Simulation summary

At the r2SCAN-L level, Ag3In2 [Fddd, orthorhombic] shows a near-Fermi-level density of states (DOS, window half-width ≈ 0.2 eV) of 0.325 states/eV per atom.